DFT results

We ran PBE0-D3(BJ)/SMD//B3LYP-D4 with 12 explicit outer waters on the reaction [Ru(H2O)6]³⁺ + C3H2O4²⁻ ⇌ [Ru(C3H2O4)(H2O)4]⁺ + 2 H2O in aqueous solution (ligand, in any protonation state: malonate) (remark: the same calculation in ωB97M-V/SMD missed its lab check; the method's mean absolute error on like measurements is 2.2 log units) and found that its log10 of the complex formation constant at 25 °C is 14.3.
When the reaction AsH3(g) + H* → AsH2* + H2(g) (exchange with a surface group; the two bonds swap partners) at a surface Ge atom on H-covered Ge(110) (1.36 nm² surface cell) is calculated with rev-vdW-DF2//r2SCAN+rVV10 (remark: not checked against measurements), the binding energy before reaction (negative if bound) is -0.14 eV, the energy of reaction between isolated reactants and isolated products is -0.52 eV, the reaction energy ΔE, separated reactants → adsorbed products (before desorption) is -0.56 eV and the desorption energy of the gaseous product is 0.04 eV.
When polar orthorhombic (Pca21) HfO2 with Gd on 12.5% of the cation sites, Ti on 6.25% of the cation sites and compensating vacancies on 3.12% of the O sites (stress-free, one quasi-random Hf26Gd4Ti2O62 cell) is calculated with r2SCAN+rVV10 (remark: not checked against measurements; the polar phase is strongly distorted), the a-axis lattice constant is 5.212 Å, the unit-cell parameter b is 5.080 Å and the lattice parameter c is 5.088 Å.
We ran ωB97M-V//ωB97X-D3(BJ) on gaseous SnMe2(OH)2 (name: dihydroxodimethyltin) and found that its C 2p character of the vertically ionized orbital is 50 %, its O 2p character of the vertically ionized orbital is 32 %, its Sn 5p character of the vertically ionized orbital is 7 %, its H 1s character of the vertically ionized orbital is 4 % and its rms radius of the hole orbital for vertical ionization is 2.1 Å.
We ran PBEsol on the point defect Sb_{Ta} in theta-TaN (P-6m2) (remark: a doubtful electronic state; not checked against measurements) and found that its minimum principal component of the elastic dipole tensor (positive = expansive) is 7.6 eV, its intermediate eigenvalue of the elastic dipole tensor (positive for lattice expansion) is 7.6 eV and its largest principal value of the elastic dipole tensor (positive for lattice expansion) is 17.5 eV.
When gas-phase CH3⁺ formation via e⁻ + C3H8 → C2H5 + CH3⁺ + 2e⁻ (parent molecule: propane) is calculated with B2GP-PLYP-D3(BJ)//ωB97X-D3(BJ) (remark: this method's mean absolute error is over its lab check's limit), the 0 K thermochemical threshold energy is 13.43 eV.
When an ordered monolayer of the carboxylic acid C13H23F3O2 (R-COOH → RCOO* + H*, R = 12,12,12-trifluorododecyl, H* on a surface anion) on clean monoclinic HfO2(-111) (packing density 2.29 molecules/nm², 1 per supercell) is calculated with rev-vdW-DF2 (remark: not checked against measurements), the reaction energy per molecule relative to the uncoated surface and gas-phase molecules (negative = favorable) is -3.42 eV and the reaction energy per unit area relative to the uncoated surface and gas-phase molecules (negative = favorable) is -7.8 eV/nm².
We ran DD-r2SCAN on interstitial H in α-quartz SiO2 (P3221) (net spin 0 μB at charge +1 and 1 μB at charge 0) (remark: one charge is never the lowest (negative U)) and found that its trap level E_t − E_v (+/0) is 7.14 eV and its trap depth E_c − E_t (+/0) is 3.44 eV.
When KNbO3 (ilmenite type) (fully relaxed) is calculated with r2SCAN+rVV10 (remark: not checked against measurements; the ilmenite-type cell's phonons weren't tested), the E_rel (perovskite reference) is 257.6 meV per formula unit.
When the second transition state in the aqueous cleavage of the Ge-F bond of [GeF4-F]⁻ by water (3 further explicit waters, in pure water, associative path; at this point: H transfer) is calculated with B3LYP-D4/C-PCM, the Ge–F distance to the leaving group is 1.852 Å and the magnitude of the imaginary vibrational frequency is 421 1/cm.
We ran r2SCAN with semicore states on an In atom (bonded to 6 O at 2.14 to 2.24 Å) in amorphous In-Ga oxide (In:Ga = 3:1) (defect-free, quenched sample 4) (remark: such values missed their lab check, which had only other elements; a learned potential made the glass) and found that its QCC C_Q for In-115 is -113 MHz.
When acetone adsorbed on bare C54-TiSi2(001) (coverage 0.64 per nm², intact) is calculated with rev-vdW-DF2 (remark: the thin slab distorts; the surface is metastable, as it has a lower form), the shortest O(adsorbate)-Ti(surface) bond length is 2.21 Å.
We ran HSE06 on r2SCAN+rVV10 geometries on cation-deficient rocksalt Zn0.67Mg0.33O with 2.08% Ti and 2.08% compensating vacancies on the cation sublattice (stress-free, Zn30Mg16TiO48 SQS supercell, one configuration) (remark: the same calculation in r2SCAN+rVV10 missed its lab check) and found that its ΔE relative to wurtzite is 79.5 meV per formula unit.
When the reaction N-AlMe(OiPr)* + N → N-Al(OiPr)(CH2)* + NH (hydrogen abstraction by a radical; following N-H* + AlMe2(OiPr) → N-AlMe(OiPr)* + CH4; the grafted Al is bonded to one N and one NH2 of the surface) on AlN(10-10) terminated by Al–NH2 and N–H groups (one per surface Al and N, respectively) (0.93 nm² supercell) is calculated with HSE06-D3(BJ)//r2SCAN+rVV10 (remark: not checked against measurements), the forward barrier from the adsorbed state is 0.80 eV, the energy of the activated complex with the isolated reactants taken as zero is 0.67 eV, the reverse barrier from the adsorbed products is 0.15 eV and the overall E_a (max. rise from any state to a later state, incl. desorption) is 0.82 eV.
When an antiparallel bilayer of SnS2 on ZrS2 in AbC BaC stacking (sites lettered from the bottom, anions in capitals, strained to a common lattice) is calculated with HSE06-D3(BJ) on r2SCAN+rVV10 geometries (remark: not checked against measurements), the change in electrostatic potential from the bottom vacuum to the top vacuum is -29.7 mV.
When Ru(Me-amd)2(CO)2 adsorbed on Ru(0001) (Me-amd: N,N'-dimethylacetamidinate) is calculated with r2SCAN+rVV10//rev-vdW-DF2 (remark: the same calculation in rev-vdW-DF2 missed its lab check on binding energies), the G_ads (harmonic), 10 Pa, 200 °C is -2.41 eV, the G_ads (harmonic), 10 Pa, 300 °C is -2.00 eV and the G_ads (harmonic), 10 Pa, 400 °C is -1.61 eV.